Simulation summary

near-interface O vacancy in HfO2/GaAs(110), 3.2 Å into the amorphous HfO2 from interface 1, the upper (110) face of GaAs against HfO2, at a site bonded to 4 Hf by HSE (remark: one site in one model; this method missed its lab check) -> transition level above valence band of GaAs (+1/0) 0.45 eV, transition level below conduction band of GaAs (+1/0) 0.80 eV, transition level above valence band of amorphous HfO2 (+1/0) 3.89 eV, transition level below conduction band of amorphous HfO2 (+1/0) 1.67 eV